{"formula": "MgHg2ZnS4", "sg": "R3m, no. 160", "case": "(11-20) surface plane, 6.0 Å film", "xc": "HISS", "conduction band minimum below the vacuum level [eV]": 3.7}
{"formula": "TiVO4", "sg": "P2_1/m, no. 11", "case": "(010) surface plane, 7.3 Å film", "xc": "HSE06", "conduction band minimum below the vacuum level [eV]": 4.2}